crystal	space group	theory	result
Am4Pd3Cu	Pmm2, no. 25	r2SCAN meta-GGA	partial DOS of Am 6d states at E_F per eV and Am atom 0.41; partial DOS of Am 5f states at E_F per eV and Am atom 0.44; partial DOS of Pd 4d states at E_F per eV and Pd atom 0.11; partial DOS of Cu 3d states at E_F per eV and Cu atom 0.048
Cs2BH4	P21/m, no. 11	r²SCAN+rVV10	partial DOS of B 2p states at E_F per eV and B atom 0.011; partial DOS of H 1s states at E_F per eV and H atom 0.005